Simulation summary

| Compound | Symmetry | Theory | Remark | Total magnetic moment per atom [μB/atom] |
|---|---|---|---|---|
| Ti$_3$Fe$_4$NiO$_{12}$ | No. 2 | r2SCAN+U | the magnetic order is undecided | 0.00 |
| Ca$_2$SbTeI$_5$ | No. 12 | r2SCAN+rVV10 | - | 0.00 |
| BiSnI2 | R-3m | r2SCAN+rVV10 | - | 0.00 |
| KCdCl$_3$ (potassium cadmium trichloride) | No. 166 | vdW-DF3-opt2 | - | 0.00 |
| BiAgBa | No. 194 | GGA-PBE | - | 0.00 |
| Cs$_2$ClF | No. 166 | r2SCAN+rVV10 | - | 0.00 |
| CsAg2As | I41/amd | HSEsol | - | 0.00 |
| La$_2$O$_2$Br | No. 166 | r2SCAN+rVV10 | - | 0.00 |